Within PBEsol, FeLi2P2S6 in P312 (+1% biaxial strain in the (0001) plane) is found to have an out-of-plane strain normal to (0001) of -0.567 %.